DFT results

When iridium replacing hafnium in monoclinic HfO2 (charge 0, spin 1/2, about C1 symmetry, nucleus: O with 1 Ir at 2.13 Å and 3 Hf at 2.17 to 2.32 Å, 2.13 Å from the atom with the most spin) is calculated with r²SCAN on HSE06 geometries, the nuclear quadrupole coupling constant of ¹⁷O is -4.09 MHz and the integrated spin magnetization in the atom's Voronoi volume is 0.021 electrons.